Simulation summary

PBE+U predicts that Gd₂Ni₁₂P₇ [P6̄] has a magnetic moment of 0.00 μB per atom.
GGA-PBEsol predicts that MnFe₆Co [P4/mmm] (-1.5% biaxial strain parallel to (001), zero out-of-plane strain) has a magnetic moment of 2.02 μB per atom.